Simulation summary

GGA-PBEsol predicts that a 3-atom W cluster on α-cristobalite SiO2(101) at 4.9 F nm⁻² (lowest form found, unreacted with the surface) (remark: the same calculation in r2SCAN+rVV10 missed its lab check; a much lower form may have been missed; rests on an intact structure that is metastable against reacting with the surface; the flat form isn't level) has a binding energy per atom against isolated adatoms (positive if bound) of 4.04 eV, an energy to detach one atom as an isolated adatom of 5.77 eV, an energy per atom relative to the bulk metal of 5.02 eV and a binding energy per atom against free atoms (positive if bound) of 4.12 eV.
LAK on r2SCAN geometries gives SiGe (F-43m) with Al on 3.12% of the Si sites (7.3×10²⁰ cm⁻³) (ordered alloy, periodic array of neutral dopants, at the undoped r2SCAN lattice, no spin-orbit coupling) (remark: the same calculation in HSE06 missed its lab check) a calculated change in the band gap on doping (between the host-like band edges) of -0.055 eV.
r2SCAN ΔSCF on r2SCAN+rVV10 geometries predicts that a surface Hf atom (bonded to 6 O, and to O of the adsorbate; 0.9 Å below the adsorbate-free surface's top heavy atom; one of 3 alike) beside intact adsorbed Mo(CO)6 on bare (-111) surface of monoclinic HfO2 (coverage 0.76 per nm²) (remark: its lab check passed, but had no case like this; its calibration, in a metal, may not carry over; less sure for a transition metal in a compound) has a core-level Hf 4f7/2 binding energy (from the vacuum level of the adsorbate-free surface, calibrated to one measured line) of 21.63 eV.
r2SCAN meta-GGA gives Hf0.5Zr0.5O2:Sc,Ta (3.12 and 3.12 cat%, respectively) in the monoclinic P21/c phase (stress-free, one quasi-random Hf15Zr15ScTaO64 cell) (remark: not checked against measurements) an energy relative to the polar Pca21 phase of -56.1 meV per formula unit.
r2SCAN+rVV10 predicts that a C atom (bonded to H and 2 C) of intact adsorbed RuCp2 on pristine W(110) (coverage 0.88 per nm²) (remark: partly dissociated, with a bond stretched by over 18%) has a bond length C-H of 1.08 Å, a shortest bond length C-C of 1.41 Å, a longest bond length C-C of 1.48 Å and a height above the adsorbate-free surface's top heavy atom of 2.7 Å.
ωB97X-D3(BJ) gives the product complex of the gas-phase silylation WOF4 + SiH4 → WO(SiH3)F3 + HF (singlet) a W-F distance (bond that the reaction breaks) of 2.57 Å, a W-F Mayer bond order (bond that the reaction breaks) of 0.18, a H-Si distance (bond that the reaction breaks) of 4.03 Å, a H-Si Mayer bond order (bond that the reaction breaks) of 0.00, a W-Si distance (bond that the reaction forms) of 2.58 Å and a W-Si Mayer bond order (bond that the reaction forms) of 0.94.
TASK on r2SCAN geometries predicts that P63mc ZnO containing 2.6×10²¹ cm⁻³ of Y_Zn substitutional defects (6.25% of Zn sites) (periodic array of neutral dopants, at the undoped r2SCAN lattice, no spin-orbit coupling) (remark: not checked against measurements) has a Fermi level above the conduction band edge (undoped host with as many electrons in rigid bands) of 1.711 eV and a density of states at the Fermi level (undoped host with as many electrons in rigid bands) of 3.2e+21 per eV per cm³.
r2SCAN meta-GGA predicts that a Zn atom (bonded to 4 O; 3.56 Å from the defect) at an O vacancy (charge +2; the missing O was bonded to 1 In and 3 Zn; nearest metals Zn at 2.0 Å, Zn at 2.0 Å, Zn at 2.3 Å, In at 2.4 Å and In at 3.3 Å) in a-In–Ga–Zn–O with cation ratio In:Ga:Zn = 1:1:2 (remark: such values missed their lab check; a learned potential made the glass; includes a lasting rearrangement of the glass) has a quadrupole coupling C_Q of ⁶⁷Zn of 12.8 MHz and a field-gradient asymmetry η of 0.84.